Calculated properties

## ZrTi2N2O3 in C2/m, C on the N site (next to 4 Ti), site fraction 1/12
DFT-PBEsol results
calculated gap between filled and empty levels: 0.200 eV

## Ga3PAsSb in P3m1
DFT (LDA) results
calculated gap between filled and empty levels: 0.000 eV

## Cd8SeTe7 in P3m1, P substituting for Te (site 1 of 7), 1 in 21
hybrid DFT (HSE06) results
calculated gap between filled and empty levels: 0.000 eV

## CdO in Pmmn, neutral Cd vacancy (site 1 of 2), 24-atom cell
DFT (LDA) results
calculated gap between filled and empty levels: 0.000 eV

## ordered WS0.5Se1.5 in Pmm2, As on the Se site (site 1 of 3), site fraction 1/12
HSE06+D3(BJ) results
calculated gap between filled and empty levels: 0.000 eV

## ordered Sc0.125In0.75Ga0.125N in C2/m, neutral vacancy on the N sublattice (site 2 of 4), supercell of 32 atoms
r2SCAN+D3(BJ)-ATM results
calculated gap between filled and empty levels: 0.000 eV

## CoGeTe in Pbca, neutral vacancy on the Ge sublattice, supercell of 24 atoms
DFT-PBEsol results
remark: doubtful: the moment doesn't fit the electron count, so bands are partly filled on this k-mesh
calculated gap between filled and empty levels: 0.000 eV

## ordered Hg0.25Zn0.75S0.75Te0.25 in P3m1, Se on the Te site, site fraction 1/4
DFT (LDA) results
calculated gap between filled and empty levels: 0.000 eV